Computed values

1. Al (aluminium) (Fm-3m), uniaxial tension along [100] superimposed on a constant hydrostatic pressure of 8 GPa, other stress components relaxed, stress and strain relative to the hydrostatic state: r2SCAN minimum eigenvalue of the acoustic tensor at 12.5% tensile strain 17.7 GPa, minimum eigenvalue of the acoustic tensor at 15% tensile strain 13.1 GPa